Computed values

N in a subsurface interstitial site of stepped Mo(321), 10.8 N/nm² adlayer (6 per cell), weakest-bound atom placed in its most stable position at most 2.15 Å beneath the surface, all others adsorbed; r2SCAN+rVV10 on rescaled rev-vdW-DF2 geometries (remark: the same calculation in rev-vdW-DF2 missed its lab check on pure metals; metastable, as a structure with another adatom moved lies lower); E − E(N on surface): 0.71 eV
dimerized Ge(100)-(2×1) with one terminal Ge-H bond per dimer atom, etch step (*Ge)2(*GeH)GeF + HCl(g) → (*Ge)2GeClF + *GeH2 (HCl breaking the Ge-Ge dimer bond), 1.28 nm² surface cell; transition-state theory on rev-vdW-DF2//r2SCAN+rVV10 (remark: r2SCAN+rVV10 missed its lab check on barriers); log10 of the rate constant in s⁻¹ for reaction from the adsorbed state at 25 °C: -8.0; log10 of the rate constant in s⁻¹ for reaction from the adsorbed state at 250 °C: 1.0; log10 of the rate constant in s⁻¹ for reaction from the adsorbed state at 600 °C: 5.7
indium mononitride (InN) (space group P6₃mc, hexagonal), wurtzite phase, under pure shear stress on the (0001) plane in the [21̄1̄0] direction; r²SCAN; effective elastic constant of the slowest sound wave at shear strain γ = 24.5%: 9.1 GPa
reaction HfCp2* + H* → Hf(Cp)* + CpH* on Si-terminated HfSi(210) (axes b < c < a); r2SCAN+rVV10//rev-vdW-DF2 (remark: this method puts whole depositions too far uphill); energy change of the surface reaction, each species adsorbed on its own: 0.50 eV
rhodium monosilicide (RhSi) (space group Pnma, orthorhombic), vacancy-mediated Ir diffusion, at a Rh lattice site with a paired Rh vacancy, cell axes ordered b < a < c; r²SCAN (remark: this method missed its lab check); activation energy of diffusion at a fixed vacancy concentration: 2.92 eV
third transition state in the aqueous cleavage of the Si-N bond of Si(NH₂)₂(OH)-NHSiH₃ (a cluster model of silicon nitride) by acid hydrolysis with H₃O⁺, 6 further explicit waters, etchant at 1 mol/L, associative path; at this point: 2 H transfers; B3LYP-D4/C-PCM; distance between the central Si and the leaving N: 1.735 Å; imaginary frequency magnitude: 561 cm^-1
indium monophosphide (InP) (space group F4̄3m, cubic), periodically ordered alloy containing 1 B_In per 8 In lattice sites, neutral In₇BP₈ supercell, space group F4̄3m; r²SCAN (remark: good to about 1 Å³); (V_alloy − V_host) per B atom: -32.6 Å3
bare (001)-oriented monoclinic WO₃ surface, ordered monolayer of the carboxylic acid C7H5F9O2 (R-COOH → RCOO* + H*, R = 1H,1H,2H,2H-perfluorohexyl, H* on a surface anion), surface density 1.84 molecules per nm², 1 in each cell; rev-vdW-DF2 (remark: this kind of calculation missed its lab check; such changes were mostly too negative; protons moved, so the layer isn't quite the equation's product); change in work function after coating, taken as the vacuum-level step with band bending neglected: -1.06 eV
tellurobismuthite (dibismuth tritelluride), Nb incorporated on the Bi sublattice (Nb_Bi), μi = μi(pure element) for every species; HSE06 (remark: a hybrid suits this metal reservoir poorly; not checked against measurements); defect formation energy E^f for a mid-gap Fermi level: 0.02 eV; preferred defect charge q with the electron chemical potential at mid-gap: 0.00 e; defect formation energy at the valence band maximum (q = +2): -0.62 eV; defect formation energy at the valence band maximum (q = +1): -0.38 eV; defect formation energy at the valence band maximum (q = 0): 0.02 eV; defect formation energy at the valence band maximum (q = -1): 0.83 eV
near-interface H interstitial at SiO₂ on GaN(11̄00), d = 1.9 Å from interface 2 into a-SiO₂, bonding: 1 O (q = +1), 1 Si (q = -1); r²SCAN (remark: one site in one model; one charge is only metastable; its depth differs with its charge; the same calculation in HSE06 missed its lab check); thermodynamic charge-state transition energy (+1/-1) from the valence band top of GaN: 2.46 eV
amorphous InGaZnO₄ with a surface OH density of 6.9 nm⁻², band of the O-H stretch of OH bonded to Ga (one mode per cell) at the reacting site before the step O-GaMe2* + H2O → O-GaMe(OH)* + CH4 (earlier: GaMe3 binds at O-H and loses Me as CH4), cell area 1.2 nm²; r2SCAN+rVV10 (remark: one small patch, and a learned potential made the glass); avg. bond length (stretching bonds): 0.961 Å; longitudinal Cartesian force constant between the bonded atoms: 50.3 eV/Å²
Mg solute at the Σ13(431)[1̄11] symmetric tilt grain boundary of fcc Cu, 1.02 solute atoms/nm²; RPBE (remark: the same calculation in r2SCAN missed its lab check); minimum segregation energy over all sites, relative to the most stable bulk Cu site (negative if bound): -0.64 eV
Si4O5N2 on Si(001), Si atom (bonded to 1 O at 1.68 Å and 3 Si at 2.32 to 2.36 Å; bonded to the added O; 1.0 Å into the Si from the interface) at a Si dangling bond (backed by three Si, a centre of the Pb family) with added OH (charge 0; 0.7 Å into the Si from the interface) in a stack; PBEsol ΔSCF on HSE06 geometries (remark: atoms' shifts narrowly missed their lab check; one small model of the interface; the frozen core made Si's shifts 12% too large in test molecules); Si 2p binding energy minus its mean over interior atoms of the silicon without the defect: 0.52 eV; initial-state contribution to the Si 2p core-level shift relative to the mean line position inside the defect-free Si: 0.13 eV; final-state relaxation part of the Si 2p chemical shift vs. the average line inside defect-free silicon: 0.39 eV
Hf₀.₅Zr₀.₅O₂, o-phase, Pbca, antipolar, 0% biaxial strain relative to the polar phase's (101) plane, lowest-energy orientation for this phase, one Hf₁₆Zr₁₆O₆₄ SQS cell; r²SCAN (remark: not checked against measurements); ΔE vs. polar Pca21 film: -12.0 meV per formula unit
beta-carborundum, B-C pair (B_Si–C_Si), 3C structure, spin-1/2 center with net charge 0 and roughly Cs symmetry; DD-PBE0 on HSE06 geometries; combined contribution of all boron atoms to the net spin magnetisation: 0.03 electrons; combined contribution of all carbon atoms to the net spin magnetisation: 0.91 electrons; combined contribution of all silicon atoms to the net spin magnetisation: 0.06 electrons
C-for-Si substitution at the coincidence interface of Ru(0001) on tetragonal MoSi₂(110), one solute per 1.24 nm² of interface, lattice-matched at 7:19 surface cells with a 4.2° twist, mismatch strain of 1.6% and 1.3% taken up by Ru; r²SCAN (remark: this method missed its lab check; an idealized interface, with no sites tried inside the Ru; the conductor would break within itself first); change in ideal work of separation per segregant atom, Rice-Wang thermodynamic model, segregant on the Ru fracture surface (negative if embrittling): -1.30 eV; solute-induced change in work of separation, with the solute on the Ru side after fracture: -0.17 J/m²